Computed values

At the detailed balance with unit sticking on rev-vdW-DF2 level, SiO adsorbed on the Si-terminated NbSi2(10-12) surface (remark: this method missed its lab check on binding energies) shows a log10 of the thermal desorption rate constant k_des in s⁻¹ at 200 °C of -12.1, a log10 of the thermal desorption rate constant k_des in s⁻¹ at 300 °C of -7.2 and a log10 of the thermal desorption rate constant k_des in s⁻¹ at 400 °C of -3.7.
According to r2SCAN ΔSCF on r2SCAN+rVV10 geometries, a surface O atom (bonded to H and Ga, and to Ru of the adsorbate; donating an H bond to O; 0.4 Å below the adsorbate-free surface's top heavy atom) beside intact adsorbed RuO4 on amorphous InGaZnO4 with 6.9 OH per nm² (coverage 0.86 per nm²) (remark: its lab check passed, but had no case like this; one small patch, and a learned potential made the glass; the surface is metastable, as it has a lower form) has an initial-state contribution to the substrate-referenced oxygen 1s binding-energy shift of 0.54 eV.
At the LAK on r2SCAN geometries level, an O atom (bonded to 3 In and 1 Zn; 2.62 Å from the defect) at an O vacancy (charge 0; the missing O was bonded to 3 In and 1 Zn; nearest metals Zn at 1.9 Å, In at 2.0 Å, In at 2.1 Å, In at 2.3 Å and In at 3.7 Å) in amorphous In-Ga-Zn oxide (In:Ga:Zn = 4:1:1) (remark: such values missed their lab check; a learned potential made the glass; it may ionize in a larger cell) shows a ¹⁷O C_Q of 4.52 MHz.
At the HSE06 level, the polar Pca2₁ phase of Hf0.5Zr0.5O2 with 12.5 cat.% Dy and compensating vacancies on 3.12% of O sites (fully relaxed (zero stress), one Hf14Zr14Dy4O62 SQS realization, single ferroelectric domain, Voigt axes 1 ∥ long lattice vector and 3 ∥ P counted from fluorite) (remark: not checked against measurements) shows a piezoelectric stress constant e31 of -0.27 C m⁻², a piezoelectric stress constant e32 of -1.02 C m⁻², a piezoelectric stress constant e15 of 0.15 C m⁻² and a piezoelectric stress constant e24 of 0.65 C m⁻².
At the RPBE on rescaled rev-vdW-DF2 geometries level, As substituting for one Ir atom 4.6 Å beneath the stepped Ir(211) surface (remark: the same calculation in rev-vdW-DF2 missed its lab check on pure metals) shows a substitutional impurity formation energy (μ_As set by gaseous AsH3 minus 3/2 H2, μ_Ir by bulk solid Ir) of 1.21 eV.
According to LDA, polar orthorhombic (Pca21) ZrO2 with Ga on 6.25% of the cation sites, Sc on 6.25% of the cation sites and compensating vacancies on 3.12% of the O sites (stress-free, one quasi-random Zr28Ga2Sc2O62 cell, single domain, axis 1 the long one and 3 along the polarization as counted from fluorite) (remark: not checked against measurements; the polar phase is strongly distorted) has a piezoelectric stress constant e31 of -1.33 C m⁻², a piezoelectric stress constant e32 of -5.94 C m⁻², a piezoelectric stress constant e15 of -0.02 C m⁻² and a piezoelectric stress constant e24 of 1.73 C m⁻².
According to PBEsol, a lone Rh adatom on an Ti-doped Rh(111) surface (1/4 of top-layer sites substituted) (remark: the same calculation in r2SCAN+rVV10 missed its lab check on metal adatoms; the added element's arrangement is assumed) has an adsorption energy relative to the free atom (negative = bound) of -5.609 eV.
At the r2SCAN+rVV10 level, the reaction CH3* + H* → CH4(g) (recombinative desorption) at two neighbouring top atoms (Ga-CH3 and Ga-H) on H/GaN(0001) (adsorbed H outside the reacting site, 1 In atom in the nearest like top-layer site not bonded to it) (H-covered to 0.75 monolayer, 1.05 nm² periodic surface cell) shows a zero-point energy difference between transition state and initial state of -0.08 eV and a difference in zero-point energy between the separated products and the reactant state (products minus reactant) of 0.01 eV.
According to ωB97M-V//r2SCAN+rVV10, the reaction HfH2* + F* + H2(g) → HfH3* + HF(g) at a top Hf atom (originally bonded to 6 F) on HfF4(100) surface (cell area 1.52 nm²) (remark: not checked against measurements) has a reaction energy of the ligand's uptake of 2.17 eV.
At the PBEsol level, Li4Ba3Sn8 (C2/m) (r2SCAN structure, axes b < c < a) shows a resistivity scaling figure of merit ρλ (constant-λ approximation, from orientation-averaged σ) of 69.1 ×10⁻¹⁶ Ω m².
According to rev-vdW-DF2//r2SCAN+rVV10, the etch step (*O)2Si(OH)2 + H2O(g) → (*O)Si(OH)3 + *OH (H2O breaking the Si-O back bond, with a neighbouring group of the surface as the proton's relay; once the site has reacted with 1 H2O) on amorphous SiO2 with 4.1 OH per nm² (at the Si that starts bonded to O at 1.61, O at 1.63, O at 1.63 and O at 1.63 Å, whose 1.63 Å bond breaks, 1.45 nm² cell) (remark: not checked against measurements; one patch of a glass that a learned potential made; one site of one small amorphous model; the surface is metastable, as it has a lower form) has a reactant adsorption energy (negative if bound) of -0.72 eV and an E(product) − E(separated reactants) of -0.31 eV.
According to HSE06 on r2SCAN geometries, a Ga atom (neighbours O at 1.86, 1.87, 1.94 and 1.96 Å; H at 1.67 Å; nearest metal Ga at 3.07 Å; 1.67 Å from the defect) at interstitial H (charge -1; as H on metal; nearest metals Ga at 1.7 Å, In at 1.8 Å, Zn at 2.7 Å, In at 3.2 Å and In at 3.3 Å) in amorphous In-Ga-Zn oxide (In:Ga:Zn = 3:1:1) (remark: such values missed their lab check; a learned potential made the glass; usually not the lowest form at this charge; the sign means little, as η is near 1) has a ⁷¹Ga quadrupolar coupling constant C_Q of -18.6 MHz and a η_Q of 0.91.
At the r2SCAN+rVV10 level, zinc blende GaN with Zr on 6.25% of the cation sites and compensating vacancies on 2.08% of the cation sites (stress-free, one quasi-random Ga44Zr3N48 cell) (remark: not checked against measurements) shows a lattice parameter a of 4.521 Å.
According to ωB97M-V//ωB97X-D3(BJ), the gas-phase dissociative ionization e⁻ + Ga(NEtMe)3 → Ga(NEtMe)2 + NEtMe⁺ (rearranged) + 2 e⁻ (remark: not checked against measurements) has a thermochemical threshold at 0 K of 8.34 eV.
According to DD-RSH-CAM, interstitial As in Ta3N5 (Cmcm) (remark: a lower state may be missing; this method missed its lab check) has a (3+/+) CTL above the VBM of 1.81 eV and a (3+/+) CTL below the CBM of 0.49 eV.
At the PBEsol on rescaled r2SCAN geometries level, a substrate-free layer, 0.52 nm thick, parallel to the (100) plane of tantalum arsenide (I41md) (at 300 K, for charge transport in the [010] direction in a slab of 3 atomic planes) (remark: not checked against measurements) shows a ballistic conductance per width G/W at -0.2 eV relative to the Fermi level of 3.70 G₀/nm, a ballistic conductance per width G/W at -0.1 eV relative to the Fermi level of 4.22 G₀/nm, a ballistic conductance per width G/W at +0.1 eV relative to the Fermi level of 3.00 G₀/nm and a ballistic conductance per width G/W at +0.2 eV relative to the Fermi level of 2.07 G₀/nm.
According to LAK on r2SCAN geometries, GaAs:Cd (F-43m, N_Cd = 6.9×10²⁰ cm⁻³, 3.12% of Ga sites) (periodically repeated neutral dopants, lattice constants fixed at the undoped r2SCAN values, no SOC) (remark: not checked against measurements) has a depth of E_F below the valence-band edge for rigid undoped-host bands with the same hole count of 0.222 eV and a rigid-band density of states at the Fermi level of the undoped host at the same hole concentration of 4.9e+21 per eV per cm³.
According to HSE06, Al on Ga's site with added F near the interface of amorphous SiO2 on amorphous InGaZnO4 (model 2) (4.1 Å into the amorphous InGaZnO4 from interface 1) (remark: one site in one model; a metastable level; the glass itself may hold the carrier; includes a wider rearrangement of the stack; this method missed its lab check) has an E_t − E_v (+1/0), a-InGaZnO4 of 1.75 eV and an E_t − E_v (0/-1), a-InGaZnO4 of 0.62 eV.
At the rev-vdW-DF2//r2SCAN+rVV10 level, the reaction [CH3S]* + Mo(CO)6 → [CH3S]Mo(CO)5* + CO at a full inhibitor layer of methanethiol (bound by MeSH → CH3S* + ½ H2; 8.1 per nm²) on bare W(110) (1.48 nm² cell) (remark: not checked against measurements; a higher saddle may lie on the way; from a constrained structure, not a true saddle) shows a transition-state energy relative to the separated reactants of 2.78 eV and an E_TS − E_IS, with the adsorbed state as initial state (IS) of 3.12 eV.
According to CCSD(T)//ωB97X-D3(BJ), dissociative electron ionisation of an isolated ScH3 molecule into ScH2⁺, atomic hydrogen and 2 outgoing electrons (remark: not checked against measurements; a ground state's spin is unsure) has a thermochemical threshold at 0 K of 9.81 eV.
At the ωB97M-V//ωB97X-D3(BJ) level, gaseous Ta(OEt) (name: ethoxotantalum) shows a Ta 6s character of the vertically ionized orbital of 88 %, a residual weight of the vertically ionized orbital after projecting out the occupied free-atom shells of 7 % and a root-mean-square radius of the orbital emptied on vertical ionisation of 1.9 Å.
At the transition-state theory on PBE0-D3(BJ) level, the gas-phase reaction InH2(NEtMe) → InH2(NHMe) + C2H4 (remark: not checked against measurements) shows a log10 of the high-pressure-limit rate constant in s⁻¹ at 200 °C of -15.7, a log10 of the high-pressure-limit rate constant in s⁻¹ at 300 °C of -10.5 and a log10 of the high-pressure-limit rate constant in s⁻¹ at 400 °C of -6.9.
According to ωB97M-V/SMD//B3LYP-D4, the aqueous cleavage of the Ge-O bond of GeCl3-OGeH3 (a cluster model of GeO2) by water (3 further explicit waters, in pure water, associative path) (remark: this method missed its lab check) has an electronic energy of the post-reactive complex measured from the reactants at infinite separation of -20.4 kJ/mol.
At the PBEsol level, the perovskite compound SrTiO3 ((110) film at -3% biaxial strain, space group Imm2) (remark: not checked against measurements) shows an E(strained) − E(stress-free) of 108.5 meV per formula unit and an avg. in-plane stress (tensile +, compressive −) of -10.8 GPa.
According to ωB97X-D3(BJ), gaseous CoF2(OH)⁻ (quartet, anion of: difluoro(hydroxo)cobalt) has a net atomic charge of cobalt in the Hirshfeld scheme of 0.28 e, a net charge on each F atom from Hirshfeld population analysis of -0.45 e, a Hirshfeld charge on the OH ligand of -0.38 e, an integrated spin density on the Co atom (Hirshfeld partitioning) of 2.69, a Hirshfeld spin population on each F atom of 0.10 and a Hirshfeld spin density on the hydroxide ligand of 0.12.
At the LDA level, tetragonal (P42/nmc) Hf0.5Zr0.5O2 with Ce on 6.25% of the cation sites (clamped to the polar phase's (001) plane at -1% biaxial strain, in its own lowest orientation, one quasi-random Hf15Zr15Ce2O64 cell) (remark: not checked against measurements) shows a shortest pseudocubic lattice parameter of 4.974 Å, a second-longest pseudocubic lattice parameter of 5.056 Å and a longest edge of the pseudocubic cell of 5.163 Å.
According to ωB97M-V/C-PCM//B3LYP-D4 with no outer waters, the ligand exchange [Co(H2O)6]²⁺ + C6H5O3⁻ ⇄ [Co(C6H5O3)(H2O)4]⁺ + 2 H2O in aqueous medium (ligand, in any protonation state: maltolate) (remark: the same calculation in ωB97M-V/SMD missed its lab check) has a log10 K_assoc at T = 25 °C of 19.5.
According to RPBE on rescaled PBEsol geometries, a free-standing 4.99 nm thick (110) film of CoAl (Pm-3m) (25 atomic layers, 300 K, current along [1-10]) (remark: not checked against measurements) has a ballistic conductance per unit width G/W of 23.9 G₀/nm, a ballistic conductance per unit cross-sectional area of 0.364 ×10¹⁵ S/m², a conductance per unit cross section relative to bulk in the ballistic limit of 0.869 and a ratio of electrical conductivity to that of the bulk for a common constant relaxation time of 0.740.
At the HSE06 level, an O atom (bonded to 3 Hf at 2.09 to 2.12 Å; 3.2 Å from the defect's centre; 2.4 Å into the amorphous HfO2 from the interface) at a Si dangling bond (backed by three Si) with added Cl (charge 0; 0.3 Å into the amorphous HfO2 from the interface) in a stack of HfO2/Si(001) interface (remark: one small model of the interface) shows a ground-state intrinsic atomic orbital charge q_IAO of O of -0.81 e.
According to DLPNO-CCSD(T)/CBS//B3LYP-D4 plus ωB97M-V/SMD solvation, SiH(GeH3)2-H + H2O (aqueous Si-H cleavage, SiGe cluster model) (direct pathway with no adduct intermediate, in pure water, 3 extra water molecules treated explicitly) (remark: this method missed its lab check) has a ΔG‡(25 °C, largest rise from reactants or any earlier minimum) of 148.3 kJ/mol and a log10 k (Eyring, per bond, k in s⁻¹, 25 °C, pure water) of -13.2.
According to scalar-relativistic Hartree-Fock, an isolated pair of neutral Lu and Tl atoms (lowest electronic state found, head-on collision, by centre-of-mass energy) (remark: not checked against measurements) has a closest-approach distance at 300 eV of 1.015 Å, a closest-approach distance at 1000 eV of 0.773 Å and a closest-approach distance at 3000 eV of 0.585 Å.
According to r2SCAN-D4//ωB97X-D3(BJ), dissociative electron ionisation of an isolated MnO(OH)2 molecule into Mn(OH)2⁺, atomic oxygen and 2 outgoing electrons (remark: not checked against measurements) has a thermochemical threshold at 0 K of 12.77 eV.